Calculated properties

Compound & Space group & Case & Theory & Near-Fermi-level density of states (DOS, window half-width ≈ 0.2 eV) [states/eV per atom] \\
\hline
orthorhombic Ta$_{5}$Zr & Cmmm & on the lattice of Ta5Nb & rev-vdW-DF2 & 1.490 \\